PBEsol gives Ca3Mg3Ag5Au (Cm) a formation enthalpy of -0.32 eV/atom. r2SCAN gives CaZnO2 (R-3m) a formation enthalpy of -2.27 eV/atom. LDA gives Zr6Ni2ON (C2/m) (remark: doubtful: it includes the strain energy of another functional's geometry) a formation enthalpy of -1.32 eV/atom. HSE06 predicts that TiMoPtNi (Pmmm) has a formation enthalpy of -0.41 eV/atom.